Simulation summary

With PBEsol, we obtain for the (11-20) MoHfC surface in P3m1, No. 156 (d_slab = 4.7 Å) a work function of 3.49 eV.

With r2SCAN+D3(BJ)-ATM, we obtain for the (100) Ti4O5 surface in I4/m, No. 87 (d_slab = 13.3 Å) a work function of 2.57 eV.